First-principles data

compound	symmetry	functional	density [g/cm³]	energy above competing phases [meV/atom]	states at Fermi level [per eV per atom]
NbSe5	Cmcm	vdW-DF3-opt2	5.50	49	0.28